Simulation summary

1. hydroxylated monoclinic HfO2(-111) slab carrying 2.3 terminal OH groups, 2.3 bridging OH groups and 2.3 H2O molecules per square nanometer of surface, surface Hf atom (bonded to 6 O, and to O of the adsorbate; 2.0 Å below the adsorbate-free surface's top heavy atom) beside intact adsorbed iPrOH, coverage 0.76 per nm²: PBEsol ΔSCF on r2SCAN+rVV10 geometries (remark: its lab check passed, but had no case like this; its calibration, in a metal, may not carry over; less sure for a transition metal in a compound) Hf 4f7/2 core-level binding energy (CLBE, from the surface's pre-adsorption vacuum level, aligned to one measured peak) 20.77 eV
2. hydroxyl-covered wurtzite-type ZnO(0001) bearing 5.6 bridge-bonded OH groups per square nanometer, Hf atom (bonded to 4 N, and to 2 O of the surface) of intact adsorbed Hf(NMe2)4, coverage 0.92 per nm²: HSE06 ΔSCF on r2SCAN+rVV10 geometries (remark: its lab check passed, but had no case like this; the slab has an unscreened polarization field; the slab's own field lowers the top's lines by roughly 0.2 eV against the substrate's; its calibration, in a metal, may not carry over; a bond of the surface opens; less sure for a transition metal in a compound) Hf 4f7/2 core-level binding energy (CLBE, from the surface's pre-adsorption vacuum level, aligned to one measured peak) 18.49 eV
3. hydroxylated monoclinic ZrO2(-111), with 4.5 bridging OH per nm², Hf atom (in C4H12HfN2; bonded to 2 N, and to 4 O of the surface) of the adsorbed product of the step O-H* + O-Hf(NMe2)3* → (O)2Hf(NMe2)2* + HNMe2 (earlier: Hf(NMe2)4 binds at O-H and loses NMe2 as HNMe2), coverage 0.75 per nm²: r2SCAN ΔSCF on r2SCAN+rVV10 geometries (remark: its lab check passed, but had no case like this; its calibration, in a metal, may not carry over; the product may have lower forms; less sure for a transition metal in a compound) Hf 4f7/2 core-level binding energy (CLBE, from the surface's pre-adsorption vacuum level, aligned to one measured peak) 19.94 eV
4. a-InGaZnO4 with OH coverage of 6.9 nm⁻², Hf atom (in C4H13HfN2O; bonded to O and 2 N, and to 2 O of the surface) of the adsorbed product of the step O-Hf(NMe2)3* + H2O → O-Hf(NMe2)2(OH)* + HNMe2 (earlier: Hf(NMe2)4 binds at O-H and loses NMe2 as HNMe2), coverage 0.86 per nm²: PBEsol ΔSCF on r2SCAN+rVV10 geometries (remark: its lab check passed, but had no case like this; one small patch, and a learned potential made the glass; the surface is metastable, as it has a lower form; its calibration, in a metal, may not carry over; the product may have lower forms; less sure for a transition metal in a compound) Hf 4f7/2 core-level binding energy (CLBE, from the surface's pre-adsorption vacuum level, aligned to one measured peak) 20.32 eV
5. clean (001) face of TiSi2 in the C54 structure, Hf atom (in C6H18HfN3; bonded to 3 N, and to 2 Si of the surface) of reacted HfCp(NMe2)3 (split into C6H18HfN3 (on Si and Ti) and C5H5 (on Ti)), coverage 0.64 per nm²: PBEsol ΔSCF on r2SCAN+rVV10 geometries (remark: its lab check passed, but had no case like this; the thin slab distorts; the surface is metastable, as it has a lower form; its calibration, in a metal, may not carry over; other products may be lower; less sure for a transition metal in a compound) E_B(Hf 4f7/2) (E_F = 0, calibrated to one experimental line) 14.67 eV
6. Si3N4(0001) (β phase, OH: 6.0 nm⁻², NH: 6.0 nm⁻²), Hf atom (in C11H24HfN3; bonded to 3 N and 5 C, and to O of the surface) of reacted HfCp(NMe2)3 (turned into C11H24HfN3 (with H from the slab, on O)), coverage 0.67 per nm²: PBEsol ΔSCF on r2SCAN+rVV10 geometries (remark: its lab check passed, but had no case like this; the surface is metastable, as it has a lower form; its calibration, in a metal, may not carry over; other products may be lower; less sure for a transition metal in a compound) Hf 4f7/2 core-level binding energy (CLBE, from the surface's pre-adsorption vacuum level, aligned to one measured peak) 20.81 eV